Simulation summary

HSE06 on r²SCAN geometries run on amorphous InGaZnO4 of low density (4.75 g/cm³), O atom (bonded to 2 In and 1 Zn at 1.94 to 2.11 Å), defect-free, quenched sample 6 (remark: such values missed their lab check; a learned potential made the glass) finished: oxygen-17 quadrupolar coupling C_Q = 5.85 MHz